the reaction Ir(cyclo[C(CH2)CHCHCHCH])* → Ir* + cyclo[C(CH2)CHCHCHCH]* on Ir(211) precovered with 3.7 O per nm², 1.09 nm² cell
functional: r2SCAN+rVV10//rev-vdW-DF2
remark: this method puts whole depositions too far uphill
ΔE of reaction with adsorbates at infinite separation: 0.35 eV

ring-opening reaction of cyclo[C(CHC)CH(O)CHCCH]* to adsorbed CHCCHCH(O)CCHC over Rh(100)
functional: r2SCAN+rVV10//rev-vdW-DF2
remark: not checked against measurements
ΔE of reaction with adsorbates at infinite separation: -0.49 eV